A surface O atom (bonded to 3 Zr, and to Zr of the adsorbate; 0.9 Å below the adsorbate-free surface's top heavy atom) beside the adsorbed product of the step O-Zr(C5H5)(NMe2)2* + H2O → O-Zr(C5H5)(NMe2)(OH)* + HNMe2 (earlier: ZrCp(NMe2)3 binds at O-H and loses NMe2 as HNMe2) on monoclinic ZrO<sub>2</sub>(-111) hydroxylated to 4.5 bridged OH groups/nm² (coverage 0.75 per nm²) was studied in r2SCAN+rVV10 (remark: the product may have lower forms), where its min. O-Zr bond distance equals 2.19 Å, its max. O-Zr bond distance equals 2.35 Å and its length of the O-Zr bond to the adsorbed species equals 2.19 Å.